The (101) surface of CuBe2GaSe4 in I-42m (ending in half a plane of Cu over Se, from the bulk band edges) was studied in r2SCAN, where its E_vac − E_VBM equals 5.31 eV.
Within r²SCAN+rVV10, orthorhombic MgCl2·H2O (102) in Pnma (terminated by half a plane of Cl, with Cl beneath, from the bulk band edges) is found to have an E_vac − E_VBM of 8.34 eV.
Within HSE06, perrierite-type Sr4Ti5Si4O22 (20-1) in C2/m (terminated by half a plane of O, with Sr and O beneath, from the bulk band edges) is found to have an E_vac − E_VBM of 6.32 eV.
Within r2SCAN, double perovskite Sr2TmSbO6 (001) (O-terminated, with 2 Sr beneath, from the bulk band edges) (remark: 4f levels left out) is found to have an E_vac − E_VBM of 4.62 eV.
Within HSE06, trigonal Nb2 O9 Sr3 Zn1 (01-11) in P-3m1 (terminated by SrO (out of Sr3O3), with ZnNb2O6 beneath, from the bulk band edges) is found to have an E_vac − E_VBM of 5.49 eV.
Within HSE06, orthorhombic Ga2 S5 Sr2 (010) in Pbca (S-terminated, with S and 2 Sr beneath, from the bulk band edges) is found to have an E_vac − E_VBM of 5.67 eV.
The (102) surface of Ba2In5P5 in Pnma (ending in 2 In over 2 P, from the bulk band edges) was studied in HSE06, where its E_vac − E_VBM equals 3.63 eV.
Within HSE06, monoclinic Cu3 O1 P1 Se3 (110) in Cm (terminated by half a plane of Se, with Cu beneath, from the bulk band edges) is found to have an E_vac − E_VBM of 5.58 eV.
cubic Be3 Se4 Zn1 (310) in P-43m (terminated by Zn (out of ZnBeSe2), with Se (out of Be2Se2), ZnBeSe (out of ZnBeSe2), BeSe2 (out of Be2Se2) and ZnBeSe2 beneath, from the bulk band edges) was studied in r2SCAN, where its E_vac − E_VBM equals 5.28 eV.
Within HSE06, triclinic O8 P2 Sr1 Zr1 (001) in P-1 (terminated by 2 O, with P beneath, from the bulk band edges) is found to have an E_vac − E_VBM of 9.21 eV.
The (110) surface of Li4SeO5 in C2/c (ending in Li over O, from the bulk band edges) was studied in r2SCAN, where its E_vac − E_VBM equals 5.99 eV.
Within r2SCAN, monoclinic Ag2 O3 Ti1 (110) in C2/c (Ag-terminated, with O beneath, from the bulk band edges) is found to have an E_vac − E_VBM of 6.07 eV.
Within r2SCAN, orthorhombic Be1 F4 Rb2 (100) in Pnma (Rb-terminated, with F beneath, from the bulk band edges) is found to have an E_vac − E_VBM of 6.77 eV.
monoclinic Ba1 F10 Zr2 (11-2) in C2/c (terminated by F (out of 3 F), with 2 F, 2 F (out of 3 F) and F beneath, from the bulk band edges) was studied in r2SCAN, where its E_vac − E_VBM equals 10.31 eV.
rhombohedral Mg1 Ni4 O8 (01-12) in R-3m (terminated by 2 O, with MgNi2 beneath, from the bulk band edges) was studied in HSE06, where its E_vac − E_VBM equals 8.16 eV.
monoclinic Al1 Ga2 O6 V1 (110) in C2/c (O-terminated, with V beneath, from the bulk band edges) was studied in HSE06, where its E_vac − E_VBM equals 6.66 eV.